DFT results

## adsorbate-free Cu(111), S atom (in CH3S; bonded to C, and to 2 Cu of the surface; one of 2 alike) of reacted Me2S2 (split into 2 × CH3S (on Cu)), coverage 1.14 × 10¹⁴ cm⁻²
r²SCAN ΔSCF on r²SCAN+rVV10 geometries results
remark: not checked against measurements; other products may be lower
core-level S 2p3/2 binding-energy shift (relative to S bonded to C and S in gaseous Me2S2, after adding the adsorbate-free surface's work function): -2.65 eV
initial-state part of the S 2p3/2 shift (relative to S bonded to C and S in gaseous Me2S2, after adding the adsorbate-free surface's work function): 0.47 eV
final-state (screening) part of the S 2p3/2 shift (relative to S bonded to C and S in gaseous Me2S2, after adding the adsorbate-free surface's work function): -3.12 eV

## bare RuAl(110) surface, S atom (bonded to 2 Ru and Al of the surface) of reacted COS (split into CO (on Ru) and S (on Al and Ru)), coverage 1.00 × 10¹⁴ cm⁻²
r²SCAN ΔSCF on r²SCAN+rVV10 geometries results
remark: not checked against measurements; other products may be lower
S 2p3/2 binding energy shift relative to S bonded to C in gas-phase COS (work function of the adsorbate-free surface added): -4.63 eV
S 2p3/2 CLS in the initial-state approximation, relative to S bonded to C in gas-phase COS, after addition of the adsorbate-free slab's work function: -0.20 eV
final-state contribution to the S 2p3/2 core-level shift relative to S bonded to C in gas-phase COS, with the work function of the adsorbate-free surface added: -4.43 eV

## (2×2) phase of fcc-site O on Ir(111) at 1/4 ML coverage, S atom (bonded to 2 O, and to O of the surface) of intact adsorbed SO2, coverage 0.98 × 10¹⁴ cm⁻²
PBEsol ΔSCF on r²SCAN+rVV10 geometries results
remark: not checked against measurements; a bond of the surface opens
S 2p3/2 chemical shift from sulfur bonded to 2 O in the free SO2 molecule, vacuum-referenced by adding the adsorbate-free surface's work function: -3.33 eV

## adsorbate-free Ru(0001), S atom (bonded to 3 Ru of the surface) of reacted H2S (split into S (on Ru) and 2 × H (on Ru)), coverage 0.99 × 10¹⁴ cm⁻²
r²SCAN ΔSCF on r²SCAN+rVV10 geometries results
remark: not checked against measurements; other products may be lower
S 2p3/2 chemical shift from sulfur bonded to 2 H in the free H2S molecule, vacuum-referenced by adding the adsorbate-free surface's work function: -3.72 eV
initial-state (IS) shift of the S 2p3/2 core-electron binding energy from that of S attached to 2 H in gaseous H2S, corrected by adding the adsorbate-free surface's work function: 0.94 eV
final-state (FS) term of the S 2p3/2 CLS (ref. S bound to 2 H in H2S gas, adsorbate-free surface WF added): -4.66 eV

## clean α-Al2O3(0001), S atom (in SH; bonded to H, and to Al of the surface) of reacted H2S (split into SH (on Al) and H (on O)), coverage 0.73 × 10¹⁴ cm⁻²
r²SCAN ΔSCF on r²SCAN+rVV10 geometries results
remark: not checked against measurements; other products may be lower
S 2p3/2 XPS peak shift in binding energy, referenced to S with 2 bonded H neighbours in H2S vapour: -3.25 eV
S 2p3/2 binding-energy shift excluding final-state relaxation, relative to S coordinated to 2 H in gaseous H2S: -1.64 eV
final-state effect on the S 2p3/2 core-electron binding energy shift from S bonded to 2 H in gaseous H2S: -1.61 eV

## (101)-oriented α-cristobalite SiO2 with a single-silanol surface concentration of 4.9 × 10¹⁴ cm⁻², S atom (in CH3O3S; bonded to 3 O and C) of the adsorbed product of the step OH* + MeSO3H → O3SMe* + H2O, coverage 0.61 × 10¹⁴ cm⁻²
PBEsol ΔSCF on r²SCAN+rVV10 geometries results
remark: not checked against measurements; the product may have lower forms
S 2p3/2 XPS chemical shift vs. gas-phase CH3SO3H (S bonded to 3 O and C): -0.09 eV

## bare (001) surface of monoclinic HfO2, S atom (in SH; bonded to H, and to Hf of the surface; accepting an H bond from O) of reacted H2S (split into SH (on Hf) and H (on O)), coverage 0.95 × 10¹⁴ cm⁻²
HSE06 ΔSCF on r²SCAN+rVV10 geometries results
remark: not checked against measurements; the surface is metastable, as it has a lower form; other products may be lower
S 2p3/2 XPS peak shift in binding energy, referenced to S with 2 bonded H neighbours in H2S vapour: -2.47 eV

## pristine β-Si3N4(0001), S atom (bonded to 2 H, and to Si of the surface) of intact adsorbed H2S, coverage 0.67 × 10¹⁴ cm⁻²
HSE06 ΔSCF on r²SCAN+rVV10 geometries results
remark: not checked against measurements; the surface is metastable, as it has a lower form; at best metastable, as a reacted form is lower
S 2p3/2 XPS peak shift in binding energy, referenced to S with 2 bonded H neighbours in H2S vapour: 0.80 eV

## pristine β-Ga2O3(010), S atom (in C2H5S; bonded to C, and to 2 Ga of the surface) of reacted EtSH (split into C2H5S (on Ga) and H (on O)), coverage 0.73 × 10¹⁴ cm⁻²
r²SCAN ΔSCF on r²SCAN+rVV10 geometries results
remark: not checked against measurements; the surface is metastable, as it has a lower form; other products may be lower
shift in sulfur 2p3/2 binding energy from that of sulfur bonded to hydrogen and carbon in ethanethiol vapour: -0.54 eV
initial-state part of the S 2p3/2 shift (relative to S bonded to H and C in gaseous EtSH): 1.62 eV
final-state (screening) part of the S 2p3/2 shift (relative to S bonded to H and C in gaseous EtSH): -2.16 eV

## adsorbate-free W(110), S atom (in C6H5S; bonded to C, and to 3 W of the surface) of reacted PhSH (split into C6H5S (on W) and H (on W)), coverage 0.88 × 10¹⁴ cm⁻²
RPBE ΔSCF on r²SCAN+rVV10 geometries results
remark: not checked against measurements; other products may be lower
core-level S 2p3/2 binding-energy shift (relative to S bonded to H and C in gaseous PhSH, after adding the adsorbate-free surface's work function): -1.60 eV

## bare Si(100), with buckled dimers (p(2×2)), S atom (in C2H5S; bonded to C, and to Si of the surface) of reacted EtSH (split into C2H5S (on Si) and H (on Si)), coverage 0.85 per nm²
PBEsol ΔSCF on r²SCAN+rVV10 geometries results
remark: not checked against measurements; other products may be lower
shift in sulfur 2p3/2 binding energy from that of sulfur bonded to hydrogen and carbon in ethanethiol vapour: -2.03 eV

## adsorbate-free Rh(111), S atom (bonded to C, and to Rh of the surface) of intact adsorbed COS, coverage 1.01 × 10¹⁴ cm⁻²
r²SCAN ΔSCF on r²SCAN+rVV10 geometries results
remark: not checked against measurements; at best metastable, as a reacted form is lower
S 2p3/2 binding energy shift relative to S bonded to C in gas-phase COS (work function of the adsorbate-free surface added): -2.03 eV
S 2p3/2 CLS in the initial-state approximation, relative to S bonded to C in gas-phase COS, after addition of the adsorbate-free slab's work function: 1.37 eV
final-state contribution to the S 2p3/2 core-level shift relative to S bonded to C in gas-phase COS, with the work function of the adsorbate-free surface added: -3.40 eV

## Mo(110), with half a layer of O in threefold hollows (2×1), S atom (in C2H5S; bonded to C, and to 3 Mo of the surface) of reacted EtSH (split into C2H5S (on Mo) and H (on Mo)), coverage 0.89 per nm²
r²SCAN ΔSCF on r²SCAN+rVV10 geometries results
remark: not checked against measurements; other products may be lower
core-level S 2p3/2 binding-energy shift (relative to S bonded to H and C in gaseous EtSH, after adding the adsorbate-free surface's work function): -1.86 eV
initial-state part of the S 2p3/2 shift (relative to S bonded to H and C in gaseous EtSH, after adding the adsorbate-free surface's work function): 1.78 eV
final-state (screening) part of the S 2p3/2 shift (relative to S bonded to H and C in gaseous EtSH, after adding the adsorbate-free surface's work function): -3.64 eV

## NiSi(010) (clean surface, Pnma indexing, b = shortest axis), S atom (in C2H5S; bonded to C, and to 2 Si of the surface) of reacted EtSH (split into C2H5S (on Si) and H (on Si)), coverage 0.89 × 10¹⁴ cm⁻²
r²SCAN ΔSCF on r²SCAN+rVV10 geometries results
remark: not checked against measurements; the thin slab distorts; the surface is metastable, as it has a lower form; other products may be lower
core-level S 2p3/2 binding-energy shift (relative to S bonded to H and C in gaseous EtSH, after adding the adsorbate-free surface's work function): -1.66 eV
initial-state part of the S 2p3/2 shift (relative to S bonded to H and C in gaseous EtSH, after adding the adsorbate-free surface's work function): 1.86 eV
final-state (screening) part of the S 2p3/2 shift (relative to S bonded to H and C in gaseous EtSH, after adding the adsorbate-free surface's work function): -3.52 eV

## bare NiAl(110) surface, S atom (bonded to 2 O, and to Ni of the surface) of intact adsorbed SO2, coverage 1.08 × 10¹⁴ cm⁻²
RPBE ΔSCF on r²SCAN+rVV10 geometries results
remark: not checked against measurements
S 2p3/2 chemical shift from sulfur bonded to 2 O in the free SO2 molecule, vacuum-referenced by adding the adsorbate-free surface's work function: -5.36 eV

## clean CoSi2(111) with the surface stacking sequence Si/Co/Si, S atom (in OS; bonded to O, and to Co and Si of the surface) of reacted SOCl2 (split into OS (on Co and Si) and 2 × Cl (on Co and Si)), coverage 0.91 × 10¹⁴ cm⁻²
r²SCAN ΔSCF on r²SCAN+rVV10 geometries results
remark: not checked against measurements; other products may be lower
ΔE_B(S 2p3/2) with Φ of the adsorbate-free surface added, referenced to the S site bonded to O and 2 Cl in gaseous SOCl2: -6.11 eV
initial-state part of the S 2p3/2 shift (relative to S bonded to O and 2 Cl in gaseous SOCl2, after adding the adsorbate-free surface's work function): -2.34 eV
final-state (screening) part of the S 2p3/2 shift (relative to S bonded to O and 2 Cl in gaseous SOCl2, after adding the adsorbate-free surface's work function): -3.77 eV

## clean C54-TiSi2(001) slab, S atom (bonded to 2 H, and to Ti of the surface) of intact adsorbed H2S, coverage 0.64 × 10¹⁴ cm⁻²
RPBE ΔSCF on r²SCAN+rVV10 geometries results
remark: not checked against measurements; the thin slab distorts; the surface is metastable, as it has a lower form; at best metastable, as a reacted form is lower
S 2p3/2 chemical shift from sulfur bonded to 2 H in the free H2S molecule, vacuum-referenced by adding the adsorbate-free surface's work function: -2.31 eV

## hydroxylated monoclinic ZrO2(-111), with 4.5 bridging OH per nm², S atom (in CH3O3S; bonded to 3 O and C) of the adsorbed product of the step OH* + MeSO3H → O3SMe* + H2O, coverage 0.75 per nm²
HSE06 ΔSCF on r²SCAN+rVV10 geometries results
remark: not checked against measurements; the product may have lower forms
S 2p3/2 XPS chemical shift vs. gas-phase CH3SO3H (S bonded to 3 O and C): -1.29 eV

## hydroxyl-covered wurtzite-type ZnO(0001) bearing 5.6 bridge-bonded OH groups per square nanometer, S atom (in C2H5S; bonded to C, and to 2 Zn of the surface) of the adsorbed product of the step OH* + EtSH → SEt* + H2O, coverage 0.92 × 10¹⁴ cm⁻²
r²SCAN ΔSCF on r²SCAN+rVV10 geometries results
remark: not checked against measurements; the slab has an unscreened polarization field; the product may have lower forms
shift in sulfur 2p3/2 binding energy from that of sulfur bonded to hydrogen and carbon in ethanethiol vapour: -3.77 eV
initial-state part of the S 2p3/2 shift (relative to S bonded to H and C in gaseous EtSH): -1.42 eV
final-state (screening) part of the S 2p3/2 shift (relative to S bonded to H and C in gaseous EtSH): -2.35 eV

## bare InP(110) surface, S atom (bonded to H and C, and to In of the surface) of intact adsorbed EtSH, coverage 0.68 × 10¹⁴ cm⁻²
r²SCAN ΔSCF on r²SCAN+rVV10 geometries results
remark: not checked against measurements
shift in sulfur 2p3/2 binding energy from that of sulfur bonded to hydrogen and carbon in ethanethiol vapour: -0.51 eV
initial-state part of the S 2p3/2 shift (relative to S bonded to H and C in gaseous EtSH): 1.83 eV
final-state (screening) part of the S 2p3/2 shift (relative to S bonded to H and C in gaseous EtSH): -2.34 eV